Calculated properties

When the (100) surface of CaPdCuGa2 in I-4m2 (8.5 Å film) is calculated with LDA (remark: doubtful), the DOS near EF (about ±0.2 eV) is 0.433 states/eV per atom.
When the (100) surface plane of FeCo3 in I4/mmm (film thickness 8.7 Å) is calculated with HSE06, the DOS near EF (about ±0.2 eV) is 0.275 states/eV per atom, the electron spin polarization in an energy window around EF is -33.00 % and the highest spin moment of any atom is 3.315 Bohr magnetons.
When the (110) surface plane of V3W in Fm-3m (film thickness 6.4 Å) is calculated with PBEsol, the DOS near EF (about ±0.2 eV) is 1.376 states/eV per atom.
When the (110) surface plane of Zr4NS in I41md (film thickness 8.4 Å) is calculated with LDA, the DOS near EF (about ±0.2 eV) is 0.975 states/eV per atom.
When Hf2B3 in Cmcm is calculated with r2SCAN, the DOS near EF (about ±0.2 eV) is 0.266 states/eV per atom.
We ran HSE06 on CoCu3Al4 in P4/mmm and found that its DOS near EF (about ±0.2 eV) is 0.139 states/eV per atom, its electron spin polarization in an energy window around EF is 2.59 % and its highest spin moment of any atom is 1.107 Bohr magnetons.
We ran rev-vdW-DF2 on the (100) surface plane of SrNiGe3 in I4mm (film thickness 6.5 Å) (remark: doubtful) and found that its DOS near EF (about ±0.2 eV) is 0.514 states/eV per atom.
When the (010) surface plane of InSn5 in Cmmm (film thickness 14.4 Å) is calculated with BEEF-vdW (remark: doubtful), the DOS near EF (about ±0.2 eV) is 0.504 states/eV per atom.
When a (001) film of Sr3AgIn (about 11 Å thick ({110} on the underlying tetragonal axes)) is calculated with PBEsol (remark: doubtful), the DOS near EF (about ±0.2 eV) is 0.992 states/eV per atom.
We ran HSE12 on the (001) surface of Co4AgSe8 in F-43m (10.0 Å film) and found that its DOS near EF (about ±0.2 eV) is 0.292 states/eV per atom.
We ran r2SCAN on the (0001) surface plane of ZrZn3 in P63/mmc (film thickness 10.8 Å) and found that its DOS near EF (about ±0.2 eV) is 0.592 states/eV per atom.
We ran HSE06 on HfZr2N in Immm and found that its DOS near EF (about ±0.2 eV) is 0.373 states/eV per atom and its mean Fermi speed is 4.878 10⁵ m/s.
We ran HSE06 on a (100) film of Fe10Si (about 10 Å thick) and found that its DOS near EF (about ±0.2 eV) is 0.249 states/eV per atom, its electron spin polarization in an energy window around EF is -15.14 % and its highest spin moment of any atom is 3.266 Bohr magnetons.
We ran r2SCAN on the (001) surface of CaIn2Ir4Sn4 in I-42m (4.8 Å film) and found that its DOS near EF (about ±0.2 eV) is 0.940 states/eV per atom.
We ran HSE06 on the (11-20) surface plane of CaMg6Y2 in P6/mmm (film thickness 13.5 Å) and found that its DOS near EF (about ±0.2 eV) is 0.851 states/eV per atom.
When the (100) surface of ScZr2Zn5 in I4/mmm (6.6 Å film) is calculated with LDA, the DOS near EF (about ±0.2 eV) is 0.861 states/eV per atom.
We ran r2SCAN+D3(BJ) on the (110) surface plane of Y6AsN2S2 in C2/m (film thickness 15.9 Å) and found that its DOS near EF (about ±0.2 eV) is 0.423 states/eV per atom.
When the (110) surface plane of YScCu2 in P4/mmm (film thickness 7.0 Å) is calculated with HSE06, the DOS near EF (about ±0.2 eV) is 0.677 states/eV per atom.
We ran AM05 on the (110) surface plane of Sr2Ca in I4/mmm (film thickness 14.5 Å) and found that its DOS near EF (about ±0.2 eV) is 1.267 states/eV per atom.
When the (010) surface plane of TaSiC2 in Cm (film thickness 6.5 Å) is calculated with SOGGA (remark: doubtful), the DOS near EF (about ±0.2 eV) is 0.158 states/eV per atom.
We ran rMS-RPBEl on the (100) surface plane of Ta2WTiC4 in I-4m2 (film thickness 11.0 Å) and found that its DOS near EF (about ±0.2 eV) is 0.344 states/eV per atom.
We ran LDA on the (100) surface of IrRh3 in I4/mmm (5.7 Å film) and found that its DOS near EF (about ±0.2 eV) is 1.430 states/eV per atom.
When the (11-20) surface of Ti6Ta2Mo in P-3 (15.7 Å film) is calculated with r2SCAN+SOC, the DOS near EF (about ±0.2 eV) is 1.088 states/eV per atom.
When the (11-20) surface of Ti4AuZnC2 in P-6m2 (7.6 Å film) is calculated with PBEsol, the DOS near EF (about ±0.2 eV) is 0.686 states/eV per atom.
We ran rev-vdW-DF2 on the (110) surface plane of AgCuAl3 in I4mm (film thickness 11.9 Å) (remark: doubtful) and found that its DOS near EF (about ±0.2 eV) is 0.493 states/eV per atom.
We ran r2SCAN on the (110) surface of TiRu5Al4 in P4/mmm (6.4 Å film) and found that its DOS near EF (about ±0.2 eV) is 0.904 states/eV per atom.
When the (110) surface plane of Ti4RuFe3 in P4/mmm (film thickness 8.4 Å) is calculated with r2SCAN, the DOS near EF (about ±0.2 eV) is 0.768 states/eV per atom.
We ran TM on the (010) surface of Ti2Te3 in C2/m (5.6 Å film) and found that its DOS near EF (about ±0.2 eV) is 0.632 states/eV per atom.
When the (110) surface plane of MnRhCoZn in F-43m (film thickness 4.1 Å) is calculated with HSE06, the DOS near EF (about ±0.2 eV) is 0.322 states/eV per atom, the electron spin polarization in an energy window around EF is -25.47 % and the highest spin moment of any atom is 4.263 Bohr magnetons.
When the (11-20) surface plane of RuAgCu2 in P3m1 (film thickness 4.0 Å) is calculated with BEEF-vdW, the DOS near EF (about ±0.2 eV) is 0.668 states/eV per atom, the electron spin polarization in an energy window around EF is 5.40 % and the highest spin moment of any atom is 1.065 Bohr magnetons.
When a (110)-oriented slab of TiNb (thickness ~14 Å, Ta replacing the outermost Nb atoms) is calculated with r2SCAN, the DOS near EF (about ±0.2 eV) is 1.649 states/eV per atom.
When BaIrNiSi2 in I-4m2 is calculated with r2SCAN, the DOS near EF (about ±0.2 eV) is 0.490 states/eV per atom.